| Crystal | Symmetry | Case | Theory | Remark | Result |
|---|---|---|---|---|---|
| amorphous-phase SiO2 | - | reaction Si-O + H2S → Si-SH + H-O of one molecule with one Si-O bond, for one 1.64 Å Si–O bond selected for low product energy, attacked Si coordinated by 4 O, leaving O by 2 Si, Si–O–Si angle 128° | r2SCAN on r2SCAN+rVV10 geometries | barely checked against measurements; a learned potential made the glass; probably about 0.2 eV too low, to judge by coupled cluster on molecules | transition state energy ETS (referenced to the free gas and pristine glass) 1.36 eV; reaction barrier measured from the molecule's most stable state beside the bond 1.43 eV |
| reaction HI* + O* → OH* + I* on Ru/Si-terminated CsCl-type RuSi(110) | - | - | harmonic transition-state theory on optB88-vdW//rev-vdW-DF2 | the same calculation in rev-vdW-DF2 missed its lab check on barriers; no saddle was found on the path | base-10 logarithm of the per-site forward rate constant in s⁻¹ at 200 °C and unit coverages 13.0; base-10 logarithm of the per-site forward rate constant in s⁻¹ at 300 °C and unit coverages 13.1; base-10 logarithm of the per-site forward rate constant in s⁻¹ at 400 °C and unit coverages 13.1; log10 of the reverse reaction rate per site in s⁻¹ at unit coverages and 300 °C 2.3 |
| gaseous C4H2⁻ | - | doublet, anion of: butadiyne | ωB97X-D3(BJ) | the ion is at best metastable | ZPVE 0.911 eV; ω_min (harmonic) 248 cm-1; highest harmonic vibrational frequency 3157 cm-1 |
| atomic I adsorbed on Al-terminated θ-CuAl2(001) precovered with 10.9 Al per nm² | - | periodic surface cell of 1.46 square nanometres | RPBE//rev-vdW-DF2 | the same calculation in rev-vdW-DF2 missed its lab check on clean surfaces | energy of adsorption (negative = exothermic) -2.52 eV; ΔΔE_ads vs. clean surface (positive = weaker binding) -0.14 eV |
| the aqueous cleavage of the Ge-Ge bond of GeH(SiH3)2-GeH3 (a cluster model of SiGe) by OH⁻ | - | 3 further explicit waters, etchant at 1 mol/L, direct path with no adduct | ωB97M-V/SMD//B3LYP-D4 | this method missed its lab check; ωB97M-V's barriers for Ge and SiGe are far above those from measured etch rates | activation free energy at 25 °C (largest rise from the reactants or any earlier minimum) 117.6 kJ/mol; log₁₀(k_TST/s⁻¹) per bond (25 °C, [etchant] = 1 M) -7.8; dilute-limit log k at 25 °C (k = second-order Eyring rate constant per bond in M⁻¹ s⁻¹) -7.8 |
| Ga2LaNi | Cmmm | structure optimized with r2SCAN, axes chosen so that b > c > a | HSE06 hybrid DFT | - | G/A (ballistic) across (111) 0.674 ×10¹⁵ S/m² |
| formation of SiH2ClSiClF2 from SiH2Cl2 and SiF2 via gas-phase insertion | - | - | ωB97M-V//ωB97X-D3(BJ) | this method missed its lab check on activation energies | activation enthalpy ΔH‡ at 298 K for the singlet pathway from isolated reactants 63.6 kJ/mol |
| the reaction Al(iPr-amd)(CH3)* → Al(CH3)* + iPr-amd* on Al/Ni-terminated NiAl(110) | - | iPr-amd: N,N'-diisopropylacetamidinate | optB88-vdW//rev-vdW-DF2 | this method puts whole depositions too far uphill | ΔEr (each adsorbed species calculated separately) 0.47 eV |
| deposition of ruthenium on Ru(0001) by thermal ALD cycles of Ru(C6H6)(1,3-C6H8)/O2/NH3 | - | doses: 10 Pa for 2 s then 100 Pa for 10 s then 100 Pa for 10 s, with 5 s purges, chd: 1,3-cyclohexadiene | a mean-field microkinetic model on rev-vdW-DF2 (worse than guessing on published processes) | this model missed its lab check; depends on steps whose barriers are unknown; the model has no sink for the precursor's carbon, so any that stays limits growth; rests on which adsorbates are assumed to crowd each other; the precursor may go on decomposing, so the real window may end far lower; the film may be impure | T_low of the atomic layer deposition window, scanned from 50 to 400 °C 300 °C |
| normal spinel magnesium aluminium oxide | - | molybdenum dopant on an aluminum site (Mo_{Al}), Δμi = 0 for all elements, relative to the elemental phases | r2SCAN with HSE06 band edges | not checked against measurements | formation energy (EF = Eg/2) 4.79 eV; q minimizing the formation energy E_f(q) at EF = Eg/2 above the VBM 0.00 e |
| Mo(CO) + NH3 dissociation channel of the isolated Mo(CO)(NH3) molecule | - | - | ωB97M-V//ωB97X-D3(BJ) | not checked against measurements | bond dissociation energy (BDE) at 0 K 1.12 eV |
| gaseous [InCl2(SH)]2 | - | - | PBE0-D3(BJ) | - | distance from the central In to the ligand Cl atom 2.314 Å; distance from the central In to the ligand S atom 2.557 Å; IAO partial charge of the central In atom 0.84 e; QTAIM charge on the central In 1.54 e; through-space distance between the two central atoms 3.498 Å |
| diamond cubic elemental silicon | Fd-3m | substitutional tungsten dopant (W_{Si}), charge 0, spin 1, about Td symmetry, nucleus: W with 4 Si at 2.44 to 2.45 Å, part of the defect and with the most spin | DD-PBE0 on HSE06 geometries | transition-metal guests' couplings missed their lab check; the orbital term is left out, and may be large; the isotropic part lacks core polarization | ¹⁸³W anisotropic HFCC (A∥ − A_iso)/2 0.00 MHz |
| aqueous C6H13NO4 | - | singlet, protonated at alcohol O ×2 and amine N; ligand, in any protonation state: bicinate | ωB97M-V/SMD//B3LYP-D4 with 12 explicit outer waters | - | mean total intrinsic atomic orbital (IAO) charge of the outer-shell waters -0.22 e |
| the gas-phase reaction TiCp2(NEtMe)2 → TiCp2(NEtMe) + NEtMe | - | - | ωB97M(2)//PBE0-D3(BJ) | not checked against measurements | reaction enthalpy for bond cleavage at 298 K 205.8 kJ/mol |
| P21/c Hf0.5Zr0.5O2 with 6.25% of the cations replaced by Al and 6.25% by Ta | - | fully relaxed, single Hf14Zr14Al2Ta2O64 SQS | r2SCAN meta-GGA | not checked against measurements | total energy difference with respect to the polar Pca2_1 polymorph -54.3 meV per formula unit |
| bromine adatom layer on the silicon-terminated TaSi2(10-12) surface | - | periodic surface cell of 1.53 square nanometres | RPBE//rev-vdW-DF2 | not checked against measurements; the surface itself rearranges; may be far too high, as forms that rebuild the surface were set aside | average formation energy per adsorbate at a coverage of 9.8 nm⁻², relative to gas-phase Br2 -0.90 eV; average formation energy per adsorbate at a coverage of 10.5 nm⁻², relative to gas-phase Br2 -0.81 eV |
| Sc-doped wurtzite AlN with Sc on 16.7% of cation sites, filling adjacent (0001) planes one after another | - | relaxed lattice, Al40Sc8N48 simulation cell | HSE06 hybrid DFT | - | ε⊥^S (static, E ⊥ c) 8.65; κ33 (static, fixed strain) 9.96 |
| CH3NC(CH3)(O)NCH3* + O* → CH3NC(CH3)(O)NCH2* + OH* on Co(0001) | - | - | RPBE//rev-vdW-DF2 | not checked against measurements | ΔEr (each adsorbed species calculated separately) 0.27 eV |
| the reaction CH2C(O)CHC(CH2)O* → CH2C(O)CHC(CH)O* + H* on Rh(111) precovered with 3.0 I per nm² | - | 1.01 nm² cell | RPBE//rev-vdW-DF2 | not checked against measurements | ΔEr (each adsorbed species calculated separately) 0.17 eV |
| amorphous Ta2O5 surface with an OH density of 4.7 nm⁻² | - | full inhibitor layer of acetylacetone (enol) (bound by Hacac + OH* → C5H7O2* + H2O), 1.27 nm² periodic slab, molecular surface concentration 3.1 nm⁻² | HSE06-D3(BJ)//r2SCAN+rVV10 | r2SCAN+rVV10 missed its lab check on layers' densities and losses; one patch of a glass that a learned potential made; the slab has a lower form | average ΔE of reaction per molecule -0.44 eV; reaction energy of putting back the most weakly held molecule -0.02 eV |
| MoO2I2* + Si* → MoO2I* + SiI* on Mo(321) | - | - | RPBE//rev-vdW-DF2 | this method puts whole depositions too far uphill | ΔEr (each adsorbed species calculated separately) 1.68 eV |
| hydroxylated alpha-phase Al2O3 (0001) with 15.3 × 10¹⁴ bridging OH groups per cm² | - | surface O atom (bonded to H and 2 Al, and to Al of the adsorbate; donating 2 H bonds to O; 0.1 Å above the adsorbate-free surface's top heavy atom) beside the adsorbed product of the step O-H* + AlMe2(OiPr) → O-AlMe(OiPr)* + CH4, coverage 0.73 × 10¹⁴ cm⁻² | r2SCAN ΔSCF on r2SCAN+rVV10 geometries | its lab check passed, but had no case like this; the product may have lower forms | BE(O 1s) relative to E_vac of the surface prior to adsorption (single-line experimental calibration) 536.22 eV; EB(O 1s) − EB(substrate O 1s) 1.98 eV; initial-state contribution to the O 1s core-level shift relative to the substrate peak 1.37 eV; final-state contribution to the O 1s core-level shift relative to the substrate peak 0.61 eV |
| amorphous Si3N4 with 4.3×10¹⁴ cm⁻² NH2 and 4.3×10¹⁴ cm⁻² NH | - | reaction Ru(PhEt)(Et-chd) → Ru(PhEt)* + Et-chd (Ru(PhEt)(Et-chd) = (1-ethyl-1,4-cyclohexadiene)(ethylbenzene)ruthenium) at a full inhibitor layer of acetic acid (bound by AcOH + NH2* → C2H3O2* + NH3; 4.3 per nm²), less one molecule per cell,, 1.16 nm² periodic slab model | rev-vdW-DF2//r2SCAN+rVV10 | not checked against measurements; its edge-sharing tetrahedra may be unusually reactive; one patch of a glass that a learned potential made; the separated products may be too high; the slab has a lower form | reaction energy including product desorption, relative to the separated reactants 2.05 eV |